First-principles data

When tetragonal Zr$_{2}$CuSi$_{2}$PSe (P4/nmm) is calculated with r²SCAN, the crystal density is 5.81 g cm⁻³, the formation energy ΔE$_{cp}$ relative to the most competing phases is 11 meV atom⁻¹, the cohesive energy E$_{c}$ is 5.33 eV atom⁻¹ and the N(E$_{F}$) is 0.12 per eV per atom.

When hexagonal Ti$_{36}$SnSi$_{17}$N$_{18}$ (P$\bar{6}$m2) is calculated with r²SCAN, the crystal density is 4.81 g cm⁻³, the formation energy ΔE$_{cp}$ relative to the most competing phases is 67 meV atom⁻¹, the cohesive energy E$_{c}$ is 5.98 eV atom⁻¹ and the N(E$_{F}$) is 0.34 per eV per atom.